DFT-r2SCAN gives P on N's site next to a vacancy of Ga in wurtzite GaN in P63mc (net spin 1 μB at charge 0 and 0 μB at charge -1) (remark: the same atoms are lower as another defect; it has rearranged away from the named sites; one charge would lose its carrier to a band; the carrier changes its orbital on the way; a real capture probably passes through an excited state; one vibration describes it poorly; from an extrapolated curve; such barriers missed their lab check, and real ones can be far lower) a Marcus activation energy for electron capture by the defect in charge state 0 of 0.74 eV and a Marcus barrier for hole capture in charge state -1 of 0.02 eV.